Simulation summary

amorphous oxide with a metal composition of In:Ga:Zn = 2:1:3, Zn atom (bonded to 4 O and 1 H; to 5 O without the defect; 2.17 Å from the defect) at an O vacancy holding one H (charge -1; as H on metal; the missing O was bonded to 1 In and 2 Zn; nearest metals Zn at 1.2 Å, In at 1.8 Å, Zn at 2.0 Å, Zn at 3.2 Å and Zn at 3.3 Å); DFT-r2SCAN (remark: such values missed their lab check; a learned potential made the glass; it may ionize in a larger cell; metals trap two of the electrons, and in HSE06 such forms are almost never as stable as charge +1); ⁶⁷Zn quadrupole coupling constant (C_Q): 10.9 MHz; electric-field-gradient (EFG) asymmetry η: 0.61
amorphous Ga-Zn-O with Ga:Zn = 1:2, Zn atom (bonded to 4 O; 2.71 Å from the defect) at interstitial H (charge -1; as a hydroxyl; nearest metals Zn at 2.4 Å, Zn at 2.4 Å, Zn at 2.7 Å, Zn at 2.9 Å and Ga at 3.3 Å); DFT-r2SCAN (remark: such values missed their lab check; a learned potential made the glass; metals trap two of the electrons, and in HSE06 such forms are almost never as stable as charge +1; includes a lasting rearrangement of the glass); ⁶⁷Zn quadrupole coupling constant (C_Q): 27.5 MHz; electric-field-gradient (EFG) asymmetry η: 0.70
amorphous In-Zn-O with In:Zn = 1:5, Zn atom (bonded to 4 O; 3.99 Å from the defect) at interstitial H (charge -1; as a hydroxyl; nearest metals Zn at 2.2 Å, Zn at 2.3 Å, Zn at 2.4 Å, Zn at 2.4 Å and Zn at 2.5 Å); DFT-r2SCAN (remark: such values missed their lab check; a learned potential made the glass; metals trap two of the electrons, and in HSE06 such forms are almost never as stable as charge +1; includes a lasting rearrangement of the glass); ⁶⁷Zn quadrupole coupling constant (C_Q): 29.1 MHz; electric-field-gradient (EFG) asymmetry η: 0.74
amorphous Ga-Zn-O with Ga:Zn = 1:5, Zn atom (bonded to 4 O at 1.91 to 2.16 Å) (the higher in coupling of 2 such), defect-free, quenched sample 6; LAK on r2SCAN geometries (remark: such values missed their lab check; a learned potential made the glass; the sign means little, as η is near 1); ⁶⁷Zn quadrupole coupling constant (C_Q): 30.4 MHz
amorphous In-Zn oxide (In:Zn = 1:2), Zn atom (bonded to 6 O; to 4 O without the defect; 2.53 Å from the defect) at interstitial H (charge +1; as a hydroxyl; nearest metals Zn at 2.3 Å, Zn at 2.4 Å, In at 2.5 Å, Zn at 2.5 Å and Zn at 2.6 Å); HSE06 on r2SCAN geometries (remark: such values missed their lab check; a learned potential made the glass); ⁶⁷Zn quadrupole coupling constant (C_Q): -16.7 MHz